First-principles data

formula & symmetry & case & method & remark & result \\
\hline
CsBOTe & R-3c & - & r2SCAN+rVV10 & - & ρ_calc 3.43 g cm⁻³; energy relative to the most stable decomposition products 158 meV per atom; cohesive energy of the solid 4.58 eV per atom \\
TaPd3Pt4 & I4/mmm & (001) surface & r2SCAN & - & ΔE_O* (r2SCAN) 1.23 eV; OOH adsorption energy (r2SCAN) 3.43 eV; difference in adsorption energy (O minus OOH) at the r2SCAN level -2.21 eV \\
monoclinic Sr5Ge2 & C2/c & (311) facet & r2SCAN & - & vacuum work function 2.30 eV \\
tetragonal Cu2Ge2WSe4S4 & P-42m & (001) facet & r2SCAN & - & specific surface energy 0.05 J/m2 \\
rhombohedral Sc6Zr2WC8 & R-3 & He_i & r2SCAN & in a cell of 17 atoms & binding energy of a single interstitial He atom -0.56 eV; volume change on inserting one He atom 1.5 Å^3 \\
hexagonal La3AlTiS7 & P63 & - & r2SCAN & - & bulk modulus B 59 GPa \\
rhombohedral K3SbTe3 & R3m & - & HSE06+D3 & - & net spin moment 0.00 μ_B/atom \\
SrBiSe2 & P4/mmm & - & r2SCAN+rVV10 & - & E_f -1.26 eV per atom \\
orthorhombic AgZnF3 & Pnma & - & HSE06 & - & computed energy gap 3.65 eV \\
cubic CoIn2S4 & Fd-3m & - & r2SCAN+rVV10 & - & weighted surface energy of the Wulff shape 0.69 J/m2; equilibrium crystal shape (ECS) flatness 1; elongation of the equilibrium morphology 1; sphericity of the Wulff shape 0.97; energy of formation for a particle 5 nanometres in size -0.570 eV per atom \\
monoclinic Hf5TaPt6In4Sb2 & C2 & - & r2SCAN & - & net spin moment 0.00 μ_B/atom \\
MgSiN & P-3m1 & neutral N vacancy & r2SCAN & - & total magnetic moment change ΔM upon vacancy formation 0.00 μB \\
tetragonal ordered RhIn0.5Al0.5 & P4/mmm & - & r2SCAN & - & modulus of rigidity (G) 84 GPa; E 219 GPa \\
monoclinic Co3Mn4O14 & C2 & - & r2SCAN+U+rVV10 & - & ρ_calc 4.62 g cm⁻³; energy relative to the most stable decomposition products 143 meV per atom \\
L12 NbRu3 & - & (111) facet & r2SCAN & - & vacuum work function 4.65 eV \\
hexagonal Cu5S3 & P63/mmc & (0001) facet & the study of adsorption in HSE06+D4 (starting from r2SCAN's structures) & - & adsorption energy ΔE_H calculated with HSE06+D4 0.08 eV \\
cubic PtZn3 & Pm-3n & - & r2SCAN & - & E_f -0.43 eV per atom \\
monoclinic SrLaO2(O2) & Cm & (201) facet & r2SCAN & - & specific surface energy 0.62 J/m2 \\
Ni4Al2Ti9O25 & P21 & - & r2SCAN+U & - & bulk modulus B 187 GPa \\
orthorhombic Mn3Fe2GeSi2 & Cmcm & - & r2SCAN & - & largest atomic magnetic moment 3.33 μB; magnetization 1.54 T; abs((N_↑ − N_↓)/(N_↑ + N_↓)) at EF 23 %; lowest energy among non-FM spin configurations, referenced to FM 23 meV per magnetic atom \\
ZrSn2 & Fddd & - & r2SCAN & - & V/N 22.8 Å³/atom \\
orthorhombic CsMn2Se3 & Cmcm & - & r2SCAN+rVV10 & - & ρ_calc 4.65 g cm⁻³; energy relative to the most stable decomposition products 95 meV per atom; cohesive energy of the solid 3.64 eV per atom; DOS(EF) 0.13 per eV per atom \\
monoclinic CuCdZnTe3 & Cm & - & r2SCAN+rVV10 & - & net spin moment 0.00 μ_B/atom \\
LaI2Cl & I4/m & - & r2SCAN+rVV10 & - & E_f -2.12 eV per atom \\